Computed values

Formula; Case; Functional; Remark; Barrier height referenced to the adsorbed state [eV]; Energy of the transition state above the separated reactants [eV]; Eb,rev referenced to the adsorbed products [eV]; Overall kinetic barrier for reaction and desorption (largest cumulative climb between any state and a later one) [eV]
hydroxylated α-cristobalite SiO2(101) with 4.9 single silanols per nm²; "reaction O-WF5* + H2 → O-WHF4* + HF (co-reactant's ligand exchange; following O-H* + WF6 → O-WF5* + HF; the grafted W is bonded to one O of the surface), 1.63 nm² cell"; ωB97M-V//r2SCAN+rVV10; r2SCAN+rVV10 missed its lab check on barriers; 1.80; 1.71; 0.93; 1.80